An interstitial O atom in aluminum antimonide (net charge -2 e) was studied in r2SCAN + T-matrix (remark: not checked against measurements; the defect's scattering is probably a little low; a charged defect's resonance can depend on the cell's size), where its first (lowest) phonon-scattering resonance frequency, from phase shifts, whether sharp or broad equals 3.0 THz.
Within DFT-HSE06, a Ge vacancy near the interface of HfO2/SiO2 on Si0.75Ge0.25(001) strained to Si (1.7 Å into the Si0.75Ge0.25 from interface 4, the lower (001) face of Si0.75Ge0.25 against SiO2, at a site bonded to 4 Si) (remark: one site in one model; one charge is only metastable; the defect moves or rebonds away from this site; includes a wider rearrangement of the stack; this method missed its lab check) is found to have an ε(-1/-2) − E<sub>VBM</sub>, Si<sub>0.75</sub>Ge<sub>0.25</sub> of 1.20 eV, a conduction band minimum of Si<sub>0.75</sub>Ge<sub>0.25</sub> minus the (-1/-2) charge transition level of -0.29 eV, a thermodynamic transition level ε(-1/-2) relative to the valence band maximum of amorphous HfO<sub>2</sub> of 4.70 eV, an energy from the -1/-2 transition level up to the amorphous HfO<sub>2</sub> CBM of 0.85 eV, a thermodynamic transition level ε(-1/-2) relative to the valence band maximum of amorphous SiO<sub>2</sub> of 5.27 eV and an energy from the -1/-2 transition level up to the amorphous SiO<sub>2</sub> CBM of 2.20 eV.
Within optB88-vdW//rev-vdW-DF2, Al(CH3)2F adsorbed on Al/Ru-terminated RuAl(110) (remark: the same calculation in rev-vdW-DF2 missed its lab check on binding energies; some starts fell apart, so it may be short-lived) is found to have a ΔG of adsorption at 200 °C and a pressure of 10 Pa, harmonic adsorbate model of -0.40 eV, a ΔG of adsorption at 300 °C and a pressure of 10 Pa, harmonic adsorbate model of -0.12 eV and a ΔG of adsorption at 400 °C and a pressure of 10 Pa, harmonic adsorbate model of 0.15 eV.
An O atom (of a hydroxyl; neighbours Ga at 1.88 Å (which has 4 O), Zn at 2.00 Å (5 O); H at 0.966 Å; 0.97 Å from the defect) at interstitial H (charge +1; as a hydroxyl; nearest metals Ga at 2.4 Å, Zn at 2.4 Å, Ga at 3.0 Å, Zn at 3.1 Å and Zn at 3.5 Å) in amorphous GaZnO_x (Ga/Zn = 1/1) (broadening of 1 eV, energy axis shifted so the ZnO peak matches experiment) was studied in LAK with a full core hole on r2SCAN geometries (remark: not checked against measurements; a learned potential made the glass), where its σ<sub>abs</sub> at the only O K-edge peak equals 1.47 Mb.
Within r2SCAN+rVV10, trisilylamine adsorbed on fluorinated bixbyite In2O3(111), with 3.4 bridging F per nm² (coverage 0.56 per nm², reacted: split into Si3NH8 (on O) and H (on O), 1 Si-H bond opened) (remark: not checked against measurements; electrons probably enter the slab's conduction band, so it's sensitive to the cell and method; other products may be lower) is found to have a reactive adsorption energy from the gas (negative if exothermic) of -2.21 eV.
Within rev-vdW-DF2, Al(iPr-amd)Cl adsorbed on Al-terminated NiAl(100) (iPr-amd: N,N'-diisopropylacetamidinate) is found to have a shortest bond from adsorbate Al to surface Al of 2.49 Å, a closest C(ads)–Al(surf) contact of 2.06 Å, a closest N(ads)–Al(surf) contact of 2.02 Å, a length of the Al–C bond in the adsorbed state of 2.50 Å, a longest C-C bond length in the adsorbate of 1.53 Å and a length of the Al–N bond in the adsorbed state of 1.97 Å.
An interstitial W atom in GaAl<sub>3</sub>P<sub>4</sub> in P-43m (ordered alloy) was studied in DD-RSH-CAM (remark: a lower state may be missing; spin-orbit coupling matters here, and is left out; less sure for a partly filled d or f shell; a charge may not be stable; this method missed its lab check), where its E(3+/2+) - E<sub>VBM</sub> equals 0.26 eV and its E<sub>CBM</sub> - E(3+/2+) equals 2.20 eV.
Within ωB97M-V/SMD//B3LYP-D4, the aqueous cleavage of the Si-O bond of Si(OSiH3)2(O⁻)-OSiH3 (a cluster model of SiO2 in an alkali) by F⁻ (3 further explicit waters, etchant at 1 mol/L, associative path) (remark: this method missed its lab check; continuum solvation is poor at so high a charge) is found to have a Gibbs energy change ΔG for forming the prereaction complex from the separated reactants at 25 °C of 26.1 kJ/mol, a G<sub>rel</sub> of the 1st TS (forming Si–F bond, 25 °C, zero at separated reactants) of 66.5 kJ/mol, a G<sub>rel</sub> of the intermediate (adduct, 25 °C, separated reactants as reference) of 48.7 kJ/mol and a Gibbs free energy change from the separated reactants to the product complex at 25 °C of 45.6 kJ/mol.
A Ga atom (bonded to 4 O; 3.60 Å from the defect) at interstitial H (charge -1; as H on metal; nearest metals Ga at 1.5 Å, Ga at 2.6 Å, Ga at 2.6 Å, Ga at 2.7 Å and Ga at 3.4 Å) in amorphous Ga2O3 was studied in LAK on r2SCAN geometries (remark: such values missed their lab check; a learned potential made the glass; usually not the lowest form at this charge), where its ⁷¹Ga quadrupolar coupling constant C_Q equals 11.0 MHz.
Within DFT-HSE06, Ba on the In site in indium(III) nitride (remark: this charge state isn't settled) is found to have a nearest-neighbor Ba-N distance (charge state +1) of 2.48 Å and a Ba displacement from the ideal lattice site, charge state +1 of 0.22 Å.
The V_C–F complex in Ti<sub>2</sub>CN in I4<sub>1</sub>/amd was studied in DFT-r2SCAN (remark: not checked against measurements; the lowest interstitial has a host atom off its site, which may take a high barrier to reach; in the undisturbed crystal it would dissolve less, bind to vacancies much more strongly and perhaps move faster; the lone vacancy reconstructs, with one N atom moved from its own site to a site of C), where its log₁₀ c<sub>v</sub> for 50% F trapping at 100 °C (c<sub>v</sub> in vacancies per host atom) equals -68.7, its log₁₀ c<sub>v</sub> for 50% F trapping at 400 °C (c<sub>v</sub> in vacancies per host atom) equals -38.1 and its log₁₀ c<sub>v</sub> for 50% F trapping at 800 °C (c<sub>v</sub> in vacancies per host atom) equals -23.9.
Within r2SCAN+rVV10 on rev-vdW-DF2 geometries, an ordered monolayer of the carboxylic acid C5H10O2 (R-COOH → RCOO* + H*, R = butyl, H* on a surface anion) on bare hexagonal La2O3(0001) (4.99 molecules per nm², 2 per cell) (remark: this kind of calculation missed its lab check; such changes were mostly too negative; includes a rearrangement of the surface) is found to have a ΔΦ (vacuum level shift, no band bending) of -0.30 eV.
aqueous-phase Si–N bond scission by HF + H<sub>3</sub>O⁺ in the SiBN model cluster SiF<sub>3</sub>-NHBH<sub>2</sub> (associative reaction path, 1 M etchant as a preformed complex, 3 added explicit waters) was studied in DLPNO-CCSD(T)/CBS//B3LYP-D4 plus ωB97M-V/SMD solvation (remark: this method missed its lab check; ωB97M-V's Si-N barriers are far below those from measured etch rates), where its free energy of activation ΔG<sub>act</sub> (25 °C, max. rise from reactants or any prior minimum) equals 58.7 kJ/mol and its log10 of the Eyring rate constant per bond (s⁻¹) at 25 °C and 1 M preassociated etchant equals 2.5.
a single Ta adatom on Ni(100) was studied in RPBE, where its energy change on swapping places with a surface atom equals -1.067 eV.
SiCl<sub>4</sub>(ads) → SiCl<sub>3</sub>(ads) + Cl(ads) on Mo<sub>3</sub>Si(110) (Si termination, Si precoverage 8.9 nm⁻²) (lateral cell area: 1.35 nm²) was studied in optB88-vdW//rev-vdW-DF2 (remark: the same calculation in rev-vdW-DF2 missed its lab check on clean surfaces' barriers; the clean surface's value is doubtful; it binds differently on the clean surface), where its transition-state destabilization relative to the clean surface, both energies referenced to the gas (positive = less stable) equals 0.72 eV.
A Ga atom (bonded to 5 O; to 4 O without the defect; 3.36 Å from the defect) at interstitial H (charge +1; as a hydroxyl; nearest metals Zn at 2.3 Å, In at 2.6 Å, In at 2.6 Å, In at 2.6 Å and In at 3.0 Å) in amorphous In-Ga-Zn-O (In:Ga:Zn = 3:1:1) was studied in DFT-r2SCAN (remark: such values missed their lab check; a learned potential made the glass; the structure isn't a minimum in HSE06; includes a lasting rearrangement of the glass), where its ⁷¹Ga quadrupolar coupling constant C_Q equals 19.6 MHz and its quadrupolar asymmetry parameter η<sub>Q</sub> equals 0.14.
Intact adsorbed CF3COOH on fluorinated m-HfO<sub>2</sub>(-111) at a coverage of 18.3 F atoms nm⁻² (surface coverage 0.76 nm⁻²) was studied in r2SCAN on r2SCAN+rVV10 geometries (remark: the surface is metastable, as it has a lower form; a bond of the surface opens), where its change in vacuum level on adsorption (after minus before) equals -0.25 eV.
Within rev-vdW-DF2, the reaction Al(CH3)* → Al* + CH3* on Al/Cu-terminated θ-CuAl2(101) (remark: this method missed its lab check) is found to have an activation energy from the adsorbed reactant of 0.76 eV.
The etch step (*O)2SiF2 + HF(g) + NH3(g) → (*O)SiF3 + *OH + NH3(g) (HF breaking the Si-O back bond, with NH3 as the proton's relay) on α-quartz SiO2(0001) with 9.7 geminal silanols per nm² (1.44 nm² cell) was studied in ωB97M-V//r2SCAN+rVV10 (remark: r2SCAN+rVV10 missed its lab check on barriers; a barrierless path may exist; a higher saddle may lie on the way; the saddle covers only a later part of the step; the saddle covers only part of the step), where its reverse activation energy from the adsorbed products equals 0.24 eV.
Si dangling bond back-bonded to two Si and one O near the SiO<sub>2</sub>/Si(001) interface (1.2 Å into the Si from interface 1, total charge +1, reaction: Si-H + H on an anion → bare Si + H2) was studied in r2SCAN + transition-state theory with a kT/h prefactor (remark: one path at one site in one model; the same calculation in HSE06 missed its lab check), where its base-10 logarithm of the reverse rate constant (s⁻¹) including zero-point energy at 125 °C equals 5.5 and its base-10 logarithm of the reverse rate constant (s⁻¹) including zero-point energy at 400 °C equals 8.8.
FeAl in Pm-3m (in tension along [111], other stresses relaxed) was studied in DFT-r2SCAN (remark: not checked against measurements; a lower, probably false magnetic state was set aside; run without spin, though a magnetic state lies lower at the highest stress; approximate; only a few wavevectors were tested), where its σ<sub>true</sub> at first loss of stability (by phonon softening) equals 30.1 GPa and its critical engineering tensile strain ε<sub>c</sub> for the first lattice instability equals 16.7 %.
Within PBE0-D3(BJ)/SMD//B3LYP-D4, the aqueous cleavage of the Si-O bond of Si(NH2)3-OSiH3 (a cluster model of silicon oxynitride) by HO2⁻ (keeping its O-O bond) (3 additional explicit H₂O, etchant at 1 mol L⁻¹, associative reaction path) (remark: this method missed its lab check; the change with temperature is unreliable; probably overstates the barrier, as another protonated group would leave first) is found to have a log10(k<sub>Eyring</sub>/s⁻¹) per bond at 80 °C with 1 mol/L etchant of 1.9.
Within r2SCAN-D4//ωB97X-D3(BJ), the gas-phase protolysis Ni(CH2CHCH2)Cp + HBr → Ni(CH2CHCH2)Br + CpH (remark: the same calculation in ωB97M-V missed its lab check on transition metals' reaction enthalpies) is found to have a 298 K reaction enthalpy of 43.9 kJ/mol.
Within HSE06//r2SCAN+rVV10, initially bare rutile GeO2(110), after replacing 3.7 O per nm² by S (A = 1.07 nm² per surface cell) (remark: a rebuilt layer, which a real surface needn't reach; sensitive to the slab's thickness) is found to have a vacuum potential energy step change from the unmodified surface, relative to the deep-slab potential of -0.18 eV.
the aqueous-phase hydrolysis of the Si-O linkage by H<sub>3</sub>O⁺ in the SiF<sub>3</sub>-OSiH<sub>3</sub> cluster representing SiO<sub>2</sub> (2 additional explicit H₂O, etchant at 1 mol L⁻¹, associative reaction path) was studied in DLPNO-CCSD(T)/CBS//B3LYP-D4 plus ωB97M-V/SMD solvation (remark: this method missed its lab check; probably too high, as the hydronium must stay beside the bond), where its Gibbs energy change ΔG for forming the prereaction complex from the separated reactants at 25 °C equals 33.3 kJ/mol, its G<sub>rel</sub> of the 1st intermediate (adduct, T = 25 °C, referenced to separated reactants) equals 63.0 kJ/mol, its ΔG(TS2, 2 H transfers) vs. separated reactants at 25 °C equals 79.6 kJ/mol, its ΔG(IM2) relative to isolated reactants (adduct, T = 25 °C) equals 70.0 kJ/mol and its Gibbs free energy change from the separated reactants to the product complex at 25 °C equals 50.4 kJ/mol.
Within ωB97X-D3(BJ), the entrance-channel complex of the gas-phase NiCl<sub>2</sub> + SiH<sub>2</sub>Cl<sub>2</sub> → NiHCl + SiHCl<sub>3</sub> exchange reaction (triplet electronic state) is found to have a Si-Cl bond distance (bond that forms during the reaction) of 3.16 Å and a Mayer bond order of the Si–Cl bond formed in the reaction of 0.11.
Within LAK on r2SCAN geometries, an O atom (bonded to 1 In and 2 Ga at 1.85 to 2.12 Å) in amorphous In-Ga-Zn-O (In:Ga:Zn = 1:4:1) (undefected host, quenched structure no. 3) (remark: such values missed their lab check; a learned potential made the glass) is found to have a ¹⁷O quadrupole coupling C_Q (eQV_zz/h) of 5.09 MHz.
Within HISS, an O vacancy defect near the polar-face SiO<sub>2</sub>/4H-SiC interface, model no. 3 (d = 0.8 Å into a-SiO<sub>2</sub> from interface 1, 4H-SiC(0001) Si face / a-SiO<sub>2</sub>, 2 Si nearest neighbors) (remark: one site in one model; one charge is only metastable; the carrier is trapped on other atoms nearby; the same calculation in HSE06 missed its lab check) is found to have a trap energy E<sub>T</sub> − E<sub>V</sub> for the 0/-1 transition, with E<sub>V</sub> of 4H-SiC of 3.98 eV.
The band of the skeletal bend at C bonded to three C and Hf (mixed with the motion of the slab's own bonds; the lower in wavenumber of 2 such; 2 modes per cell) at the reacting site after the step Si-H* + Hf(MeCp)2Me(OMe) → Si-Hf(MeCp)2(OMe)* + CH4 on (2×1)-reconstructed Si(100) surface with each dimer atom capped by a single H (A<sub>cell</sub> = 1.2 nm²) was studied in DFT-PBEsol (remark: the product may have lower forms; less sure, as it couples to atoms that were held), where its intensity-weighted band centre (harmonic) equals 321 cm^-1.
Vacancy-assisted Mn migration in vanadium mononitride in P-6m2 (at a N lattice site with a paired N vacancy, rich limits bounded by the pure elements or by spontaneously forming vacancies, no competing compounds included) was studied in PBEsol on r2SCAN geometries (remark: the same calculation in r2SCAN missed its lab check; a lower path may be missing; diffusion in real samples may be far faster), where its Q with thermal equilibrium vacancies (V-rich limit) equals 3.96 eV and its Q with thermal equilibrium vacancies (N-rich limit) equals 6.72 eV.
Within rev-vdW-DF2, the reaction Si3H8* → SiH3SiH2* + SiH3* on Ru/Si-terminated CsCl-type RuSi(110) precovered with 2.1 tmm per nm² (0.97 nm² cell, tmm: trimethylenemethane) (remark: this method missed its lab check on clean surfaces' barriers; an adsorbate has partly split; it may split as it lands; the barrier may be far too high, as the path may not begin at the reactant's lowest pose; the layer rearranges into a higher form than its reference, and a lower one may exist) is found to have an activation energy from the adsorbed reactant of 2.04 eV.
Within DFT-HSE06, Tc on the In site in indium(III) phosphide (total spin moment of 2 μB in the +2 charge state and 1 μB in the +1 charge state) (remark: such energies were too low in their lab check) is found to have a vertical transition energy for radiative electron capture, initial charge state +2 of 1.21 eV and a Franck-Condon photoionization energy for hole release from charge +2 of 0.14 eV.